methylated a-SiO₂ slab modeling SiOCH, bearing 2.8 Si-CH₃ groups and 1.4 OH groups per nm², reaction O-H* + MoOF4 → O-MoOF3* + HF, lateral cell area 1.45 nm², under 10 Pa of gas; transition-state theory on ωB97M-V//r²SCAN+rVV10 (remark: r2SCAN+rVV10 missed its lab check on sticking probabilities; one patch of a glass that a learned potential made; the slab may have a lower form); log10(r_net / s⁻¹) per site at 150 °C, competing reactions neglected: -1.0; log10(r_net / s⁻¹) per site at 250 °C, competing reactions neglected: -1.0; log10(r_net / s⁻¹) per site at 350 °C, competing reactions neglected: -0.9; log10(r_net / s⁻¹) per site at 450 °C, competing reactions neglected: -0.8
a-InGaZnO₄ (cooling rate 270 K/ps), In atom (bonded to 5 O at 2.07 to 2.34 Å), pristine, quenched model 8; DFT (r2SCAN) (remark: such values missed their lab check, which had only other elements; a learned potential made the glass); ¹¹⁵In quadrupolar coupling constant C_Q: 212 MHz; η (EFG): 0.86